TiRe2Mo in Fm-3m by r2SCAN → near-Fermi-level density of states (DOS, window half-width ≈ 0.2 eV) 0.328 states/eV per atom, average band velocity magnitude at EF 4.337 10⁵ m/s, directionally averaged bare plasma frequency 3.943 eV, ⟨ρλ⟩ (orientational average) 19.16 10⁻¹⁶ Ω m²
orthorhombic nickel germanide in Pnma, -2% uniaxial strain along [001] by r2SCAN → near-Fermi-level density of states (DOS, window half-width ≈ 0.2 eV) 0.279 states/eV per atom, total energy per atom referenced to zero strain 2.068 meV per atom, uniaxial stress σ (positive in tension) -2.543 GPa
ordered NbAs0.25P0.75 in C2, -1.5% biaxial strain in the (001) plane by PBEsol → near-Fermi-level density of states (DOS, window half-width ≈ 0.2 eV) 0.106 states/eV per atom, total energy per atom referenced to zero strain 10.48 meV per atom, half-trace of the in-plane stress tensor (compression negative) -7.282 GPa
MnPb in P213 by PBEsol+SOC → near-Fermi-level density of states (DOS, window half-width ≈ 0.2 eV) 0.948 states/eV per atom, largest on-site spin moment 3.750 μB, largest absolute orbital contribution to an atom's magnetic moment 0.051 μB
hexagonal close-packed aluminum, +1.6% uniaxial strain along [0001] by HSE06 (remark: doubtful: the k-mesh, or the interpolation on it, may be too coarse) → near-Fermi-level density of states (DOS, window half-width ≈ 0.2 eV) 0.382 states/eV per atom
hcp magnesium metal, -2.4% uniaxial strain along [11-20] by r2SCAN+D3(BJ) → near-Fermi-level density of states (DOS, window half-width ≈ 0.2 eV) 0.352 states/eV per atom, average band velocity magnitude at EF 9.320 10⁵ m/s, directionally averaged bare plasma frequency 7.337 eV, ⟨ρλ⟩ (orientational average) 10.67 10⁻¹⁶ Ω m², total energy per atom referenced to zero strain 2.741 meV per atom, uniaxial stress σ (positive in tension) -1.669 GPa
TiWGe in P4/nmm by LDA → near-Fermi-level density of states (DOS, window half-width ≈ 0.2 eV) 0.748 states/eV per atom
EuAuGe in P-6m2 by PBEsol+SOC (remark: doubtful) → near-Fermi-level density of states (DOS, window half-width ≈ 0.2 eV) 1.591 states/eV per atom